| formula | symmetry | system | functional | result | measured |
|---|---|---|---|---|---|
| Os4GeSi3 | R3 | - | r2SCAN+rVV10 | density 13.93 g/cm³; energy above competing phases 53 meV/atom; cohesive energy 6.85 eV/atom | - |
| KLu2F7 | P4/mbm | - | r2SCAN+rVV10 | volume 15.1 Å³ per atom | - |
| 2H-WSeS | - | - | r²SCAN | volume 20.3 Å³ per atom | - |
| Na2SiO3 | C2/m | - | r²SCAN | density 3.57 g/cm³; energy above competing phases 241 meV/atom; cohesive energy 4.87 eV/atom | Na2SiO3 (orthorhombic, Cmc21): density 2.61 g/cm³ (293 K) |
| Ag2CoO2 | P-3m1 | - | r²SCAN | volume 12.2 Å³ per atom | - |
| ZrBe2 | P4_2/mmc | - | r²SCAN | magnetic moment 0.00 μB per atom | - |
| Hf5GaSb2 | I4/mcm | - | GGA-PBE | volume 20.9 Å³ per atom | - |
| Cs2PbSn | Pmmn | - | HSE06 | theoretical least direct gap 1.43 eV | - |
| Na2Se2 | P6_3/mmc | - | r2SCAN+rVV10 | density 3.45 g/cm³; energy above competing phases -13 meV/atom; cohesive energy 2.91 eV/atom | density 3.35 g/cm³ (Li2O2 type) |
| Sr3La2Sn3 | Cmcm | - | r²SCAN | volume 37.1 Å³ per atom | - |
| SrCaMnSb2 | Cc | - | HSE06 | magnetic moment 0.00 μB per atom | - |
| Na2MnZrSe4 | I-4 | - | r²SCAN | density 3.52 g/cm³; cohesive energy 3.91 eV/atom | - |
| NiTi2S4 | C2/m | - | r²SCAN | volume 16.3 Å³ per atom | - |
| Tl2Ag3InTe4 | Pmn2_1 | - | r2SCAN+rVV10 | energy above competing phases 34 meV/atom | - |
| double perovskite Cs2NaBiBr6 | - | - | r2SCAN+rVV10 | magnetic moment 0.00 μB per atom | - |
| CuSi4P3 | Pc | - | r²SCAN | density 3.03 g/cm³; energy above competing phases 6 meV/atom; cohesive energy 4.29 eV/atom | - |
| RbIn5S8 | C2/m | - | r2SCANh | volume 24.0 Å³ per atom | - |
| Cs3AuSn2 | Cm | - | a learned potential, which relaxed it where DFT didn't | volume, as a learned potential alone relaxes it 48.16 Å³ per atom; formation energy, as a learned potential alone relaxes it -0.266 eV per atom; energy above rivals, as a learned potential alone relaxes it 57 meV per atom | - |
| BaPd2Pb | R-3m | - | the learned potential PET-MAD, at its own relaxed structure and not DFT's | volume by a learned potential 23.88 Å³ per atom; formation energy by a learned potential -0.554 eV per atom; energy above rivals by a learned potential 38 meV per atom | - |
| Ti3Mo3Ge2C | P-62m | - | r²SCAN | magnetic moment 0.00 μB per atom | - |
| Li2BeCl4 | Ama2 | - | GGA-PBE | density 1.68 g/cm³; cohesive energy 3.46 eV/atom | - |
| ZrNiB4 | P-62m | - | GGA-PBE | volume 9.2 Å³ per atom | - |
| half-Heusler ScNiSb | F-43m | - | r²SCAN | density 6.67 g/cm³; energy above competing phases -239 meV/atom; cohesive energy 4.73 eV/atom | - |
| CaCd(OH)4 | Pm | - | r2SCAN+rVV10 | density 3.68 g/cm³; energy above competing phases 34 meV/atom; cohesive energy 4.02 eV/atom | - |
| Mg2OsIr3 | P6_3/mmc | spin polarisation off | r²SCAN | formation energy -0.23 eV per atom | - |
| CsRbO | P2/m | - | r2SCAN+rVV10 | volume 29.8 Å³ per atom | - |
| SrHg2F6 | Immm | - | r2SCAN+rVV10 | volume 14.7 Å³ per atom | - |
| MnRuAs | P-62m | - | GGA-PBE | largest atomic moment 3.58 μB; magnetisation 1.04 T; size of the spin polarisation at Fermi level 44 %; lead of parallel spins over the best other order 9 meV per magnetic atom | saturation moment per atom 1.3 μB (Fe2P type) |
| ordered MnSe0.5S0.5 | R3m | transition: Néel | r2SCAN fit to orders | Curie-Weiss temperature by the fit to orders -1124 K; magnon bandwidth by the fit to orders 54 meV | - |
| NbFeP | Pnma | - | GGA-PBE | magnetic moment 0.00 μB per atom | - |
| Yb4ScAlSi4 | P4/m | - | r²SCAN | theoretical band gap 0.00 eV | - |
| Ba4N2Te | P2/m | - | HSE06 | theoretical band gap 0.97 eV | - |